{"formula": "Ca4Mg3H14", "sg": "P-62m", "case": "(20-21) surface", "xc": "r²SCAN", "surface energy per unit area [J/m^2]": 0.70}
{"formula": "rock-salt chromium mononitride (210) surface", "xc": "r²SCAN", "surface energy per unit area [J/m^2]": 2.46}
{"formula": "CsScO₂ (101) surface", "sg": "I4̄2d, #122", "xc": "r²SCAN+rVV10", "remark": "perhaps lowered by a distortion", "surface energy per unit area [J/m^2]": 0.94}
{"formula": "TiMnFe4", "sg": "F-43m", "case": "(100) surface", "xc": "r²SCAN", "surface energy per unit area [J/m^2]": 2.37}
{"formula": "Fe₁₄CoGe (010) surface", "sg": "Cmmm, #65", "xc": "r²SCAN", "surface energy per unit area [J/m^2]": 2.41}
{"formula": "BiTaCl₈ (111̄) surface", "sg": "C2/c, #15", "xc": "r²SCAN+rVV10", "surface energy per unit area [J/m^2]": 0.15}
{"formula": "full-Heusler ScAu₂Al (110) surface", "xc": "r²SCAN", "surface energy per unit area [J/m^2]": 1.19}
{"formula": "ordered Sr₀.₃₇₅Ca₀.₆₂₅MnO₃ (101̄) surface", "sg": "Pm, #6", "xc": "r²SCAN", "remark": "may be polar", "surface energy per unit area [J/m^2]": 1.36}